Simulation summary

r2SCAN on HSE06 geometries gives the Ge–Ga complex (Ge_Zr–Ga_Zr) in monoclinic ZrO2 (space group P2_1/c, no. 14) (charge 0, spin 1/2, about C1 symmetry, nucleus: O with 1 Ge at 1.88 Å and 1 Zr at 2.37 Å, with the most spin) (remark: a lower, rearranged state exists) a ¹⁷O quadrupole coupling constant of 9.25 MHz and a Voronoi spin population of the atom of 0.561 electrons.
r2SCAN on HSE06 geometries gives the Rh interstitial (Rh_i) in monoclinic HfO2 (space group P2_1/c, no. 14) (charge +2, spin 1/2, about Ci symmetry, nucleus: O with 3 Hf at 2.04 to 2.12 Å, 4.99 Å from the atom with the most spin, mean of 2 alike) a ¹⁷O quadrupole coupling constant of -0.63 MHz and a Voronoi spin population of the atom of 0.004 electrons.
r2SCAN on HSE06 geometries gives the vacancy–Ga complex (Va_O–Ga_Al) in α-Al2O3 (space group R-3c, no. 167) (charge -1, spin 1/2, about C1 symmetry, nucleus: O with 4 Al at 1.85 to 2.02 Å, 2.96 Å from the atom with the most spin) a ¹⁷O quadrupole coupling constant of 2.62 MHz and a Voronoi spin population of the atom of 0.045 electrons.